formula, space group, method, net magnetic moment μ [μ_B/atom]
trigonal Y4O5S, No. 164, HSE06 hybrid DFT, 0.00